Calculated properties

CrTa2O5N (space group Pmn21, No. 31); r2SCAN+U and HSE06; C44: 223 GPa; C55: 118 GPa; C66: 121 GPa
In3HfF7 (space group Cm, No. 8); r2SCAN (remark: has imaginary modes); electronic contribution to the dielectric constant: 3.43; refractive index n: 1.85; Δn: 0.179; sub-bandgap reflectance: 0.089; optical polarizability: 23.4 Å³ per formula unit; highest LO frequency of the IR-active modes: 584 cm-1
half-Heusler ErNiSb (space group F-43m); r2SCAN; first moment of the normalized erbium partial phonon density of states: 118 cm-1; first moment of the normalized nickel partial phonon density of states: 165 cm-1; first moment of the normalized antimony partial phonon density of states: 141 cm-1
AgBi2F8 (space group C2/m, No. 12); r2SCAN (remark: without LO-TO splitting); highest phonon wavenumber at q = 0 (without LO–TO splitting): 417 cm-1